PW91 gives the (10-10) surface of Al5GaN6 in P31m (14.1 Å film) an EA of 2.90 eV.
DFT (PBEsol) gives the (11-20) surface of 2H-SiC in P63mc (9.2 Å film, hydrogen-capped) an EA of 2.39 eV.
rev-vdW-DF2 predicts that a sheet of SnGeSe2 in Pmc21 (2 layers) (remark: doubtful) has an EA of 3.47 eV.
revTPSS gives a 2D slab of SnSe an EA of 3.34 eV.
PBE+D4 gives a 2D slab of Bi2Te2Se in #166 (1L nanosheet) an EA of 4.44 eV.
BLYP+D3 gives the (11-20) surface of GeSiC2 in R3m (9.5 Å film, hydrogen-capped) an EA of 2.12 eV.
DFT (PBE) gives the (110) surface of YScInN3 in I4mm (4.7 Å film) an EA of 3.07 eV.
HSE06@PBE gives Cd2SeTe(11-20) surface in #156 (4.4-Å-thick slab) an EA of 3.31 eV.
rVV10 gives a 2D slab of 3R-MoSSe (2-layer slab) (remark: doubtful) an EA of 3.80 eV.
PBEsol+D3(BJ) predicts that HInO2(100) surface in #31 (9.9-Å-thick slab) has an EA of 4.87 eV.
DFT (PBEsol) gives NbNO(110) surface in #109 (5.6-Å-thick slab) an EA of 4.53 eV.
PW91 gives SnGe2SeTe2(11-20) surface in #156 (4.2-Å-thick slab) an EA of 3.99 eV.
r2SCAN meta-GGA predicts that a 2D slab of BiSb3O4Br4 (remark: doubtful) has an EA of 4.78 eV.
PBE+D3(BJ) predicts that InGaAl2P4(010) surface in #8 (9.9-Å-thick slab) has an EA of 4.37 eV.
DFT (PBEsol) gives Sc3AlN4(11-20) surface in #166 (6.2-Å-thick slab) an EA of 2.67 eV.
DFT (PBE) gives AlGa2P3(100) surface in #36 (5.8-Å-thick slab) an EA of 4.48 eV.
PBE0@PBE predicts that GaAlB2N4(010) surface in #8 (5.7-Å-thick slab) has an EA of 2.15 eV.
Measurements on BN (cubic, F-43m) find an electron affinity of -0.3 eV. rSCAN gives c-BN(110) surface (12.7-Å-thick slab) an EA of 3.88 eV.
HSE06@PBE gives the (110) surface of MgZnO2 in P4/mmm (6.4 Å film) an EA of 2.94 eV.
DFT (PBE) gives K4NaCl5(100) surface in #12 (6.4-Å-thick slab) an EA of 1.95 eV.
optB88-vdW gives a (110)-oriented film of SrS (thickness of about 8 Å, with substitution of the outermost Sr by Ba) an EA of 1.86 eV.
r2SCAN+D3(BJ) gives a 2D slab of LiBiCl4 in #12 (1L nanosheet) an EA of 4.45 eV.
DFT (PBEsol) gives β-SnF2(001) surface (12.4-Å-thick slab) an EA of 2.25 eV.
DFT-LDA predicts that the (100) surface of alpha-MgH2 in P42/mnm (20.1 Å film) has an EA of 3.20 eV.